DFT results

Within r2SCAN meta-GGA, BaCaGa4 in Imm2, #44 is found to have a Ba 5d partial density of states at the Fermi level per eV per Ba atom of 0.13, a Ca 3d partial density of states at the Fermi level per eV per Ca atom of 0.11, a Ga 4s partial density of states at the Fermi level per eV per Ga atom of 0.030 and a Ga 4p partial density of states at the Fermi level per eV per Ga atom of 0.13.